Calculated properties

SrRhPdSn$_{2}$ (P4/nmm)
functional: r²SCAN
absorption cross section per particle volume (C$_{abs}$/V) for a small sphere immersed in water, 400 to 700 nm: 33 μm²/μm³
absorption cross section per particle volume (C$_{abs}$/V) for a small sphere immersed in water, 700 to 1350 nm: 5.2 μm²/μm³

BaAgBi$_{3}$ (Pmn2$_{1}$)
functional: r²SCAN+rVV10
absorption cross section per particle volume (C$_{abs}$/V) for a small sphere immersed in water, 400 to 700 nm: 17 μm²/μm³
absorption cross section per particle volume (C$_{abs}$/V) for a small sphere immersed in water, 700 to 1350 nm: 5.2 μm²/μm³

MgPd$_{2}$Sn (Fm-3m)
functional: r²SCAN
absorption cross section per particle volume (C$_{abs}$/V) for a small sphere immersed in water, 400 to 700 nm: 30 μm²/μm³
absorption cross section per particle volume (C$_{abs}$/V) for a small sphere immersed in water, 700 to 1350 nm: 1.9 μm²/μm³

SrHg$_{2}$In$_{2}$ (I4/mmm)
functional: r²SCAN
absorption cross section per particle volume (C$_{abs}$/V) for a small sphere immersed in water, 400 to 700 nm: 16 μm²/μm³
absorption cross section per particle volume (C$_{abs}$/V) for a small sphere immersed in water, 700 to 1350 nm: 5.1 μm²/μm³

Cu$_{2}$PSe$_{3}$ (Imm2)
functional: r²SCAN
absorption cross section per particle volume (C$_{abs}$/V) for a small sphere immersed in water, 400 to 700 nm: 11 μm²/μm³
absorption cross section per particle volume (C$_{abs}$/V) for a small sphere immersed in water, 700 to 1350 nm: 4.8 μm²/μm³

Sn$_{3}$SeS$_{3}$ (Cmcm)
functional: r²SCAN+rVV10
absorption cross section per particle volume (C$_{abs}$/V) for a small sphere immersed in water, 400 to 700 nm: 9.9 μm²/μm³
absorption cross section per particle volume (C$_{abs}$/V) for a small sphere immersed in water, 700 to 1350 nm: 9.3 μm²/μm³

Nb$_{2}$RhSi$_{2}$ (C2/m)
functional: r²SCAN
absorption cross section per particle volume (C$_{abs}$/V) for a small sphere immersed in water, 400 to 700 nm: 12 μm²/μm³
absorption cross section per particle volume (C$_{abs}$/V) for a small sphere immersed in water, 700 to 1350 nm: 4.1 μm²/μm³

In$_{3}$Bi$_{2}$ (C2/c)
functional: r²SCAN+rVV10
absorption cross section per particle volume (C$_{abs}$/V) for a small sphere immersed in water, 400 to 700 nm: 10 μm²/μm³
absorption cross section per particle volume (C$_{abs}$/V) for a small sphere immersed in water, 700 to 1350 nm: 3.0 μm²/μm³